Computed values

Formula  Space group  Method  Cell volume per atom [A^3/atom]
GaMo₂C MAX phase  P6₃/mmc, no. 194  DFT (r2SCAN)  13.2